DFT results

[r2SCAN+D3(BJ)] orthorhombic Zr3GeO [Cmcm], (100) face, 5.3 Å slab: N(E) within ~0.2 eV of EF = 0.563 states/eV per atom
[HISS] CaMgGa2Al, (100)-oriented film, thickness ~11 Å, In replacing the outermost Al atoms: N(E) within ~0.2 eV of EF = 0.317 states/eV per atom
[GGA-PBEsol] orthorhombic Ni5PdAgBi [Amm2]: mean atomic volume = 13.2 Å3/atom
[r²SCAN] V2CdCl6 [C2/m] (remark: not the ground state): me* = 0.60 m_e
[vdW-DF-C09] monoclinic NaGaAs [C2/m], (001) face, 7.1 Å slab (remark: doubtful: it includes the strain energy of another functional's geometry): surface energy γ = 0.33 J/m^2
[GGA-PBEsol] Ba3RuN3 [P63/m], (0001) surface, 10.9 Å film (remark: doubtful: the gap is so narrow that the bands may be crossed or inverted): theoretical minimum vertical band gap = 0.037 eV
[HSE06] orthorhombic diiron phosphide [Pnma] (remark: doubtful: it includes the strain energy of another functional's geometry): ΔEf = -0.02 eV per atom; vs measured: Fe2P (P-62m): formation enthalpy = -39 kcal/mol (298 K)
[r²SCAN] orthorhombic Cu3AuAg2In4Sn2 [Fmm2]: N(E) within ~0.4 eV of EF = 0.333 states/eV per atom, energy of mixing ΔE_mix (reference states: Au2AgIn2Sn and Cu2AgIn2Sn, both in space group P-4m2) = 1.919 meV/atom
[r2SCAN+rVV10] NaBa2RuO6 [Fm-3m], (110) surface, 5.8 Å film: electron affinity (EA) = 4.44 eV
[PET-OMat-S (machine-learned potential)] Pt3Bi4Te2 [P31m]: C44 = 12.22 GPa, ν (Hill average) = 0.304, polycrystalline P-wave velocity = 1.951 km/s, isotropic aggregate VS = 1.035 km/s, θD from the mean sound velocity = 114.0 K
[r²SCAN] rhombohedral aluminium sulphide [R-3], neutral Li interstitial, 70-atom cell, Al-rich growth conditions: ΔEf = -0.22 eV
[TM] tetragonal TiVO4 [I41md], (100) face, 9.7 Å slab: theoretical Eg = 0.00 eV
[MACE-MPA-0 (machine-learned potential)] rhombohedral SrEuCa12 [R-3]: polycrystalline shear modulus in the Voigt-Reuss-Hill approximation = 7.66 GPa, Young's modulus (Voigt–Reuss–Hill average) = 19.92 GPa, C11 = 36.03 GPa, C12 = 9.78 GPa, C13 = 4.12 GPa, C33 = 41.38 GPa
[r2SCAN+SOC] tetragonal Pd2Au2Al [I4/mmm], (001) face, 9.0 Å slab: workfunction = 5.01 eV
[HSE06] orthorhombic MgSc3Pt2 [Pmc21]: N(E) within ~0.4 eV of EF = 0.648 states/eV per atom
[HISS] rhombohedral MgLa2HfO6 [R-3], (11-20) face, 5.7 Å slab (remark: doubtful: it includes the strain energy of another functional's geometry): surface energy γ = 1.12 J/m^2
[LDA] rhombohedral silicon monotelluride [R-3m], freestanding sheet, 1 layer thick (remark: doubtful): workfunction = 3.98 eV
[HSE06] monoclinic NaMgSO4F [C2/c], neutral vacancy on the S sublattice, 32-atom supercell (remark: doubtful): theoretical maximum gap around the Fermi energy = 3.221 eV
[r2SCAN+SOC] rhombohedral V3Mo2 [R-3m], (11-20) face, 4.2 Å slab: N(E) within ~0.2 eV of EF = 1.534 states/eV per atom
[r²SCAN] CaLa3Se4 [Cmmm]: cell parameter a = 8.618 angstrom, lattice parameter b = 12.13 angstrom, c = 4.272 angstrom
[r²SCAN] rhombohedral HfZr2MoC4 [R3m], Ta at the Mo position, 1 out of 4: substitutional energy = -1.73 eV
[HSE06] ZnWO4 [P2/c]: theoretical maximum gap around the Fermi energy = 4.326 eV, theoretical HOMO-LUMO gap = 4.326 eV
[r2SCAN0] rhombohedral Ca4Sn3GeN8 [R-3m], In at the Sn position, 1 out of 6: theoretical maximum gap around the Fermi energy = 1.876 eV, theoretical HOMO-LUMO gap = 0.179 eV, total spin magnetic moment of the cell = 1 Bohr magnetons, largest single-site spin moment (m_max) = 0.221 Bohr magnetons
[GGA-PBEsol] tetragonal Ca2Au2Zn [P4/mbm], (100) face, 11.0 Å slab (remark: doubtful): N(E) within ~0.2 eV of EF = 0.452 states/eV per atom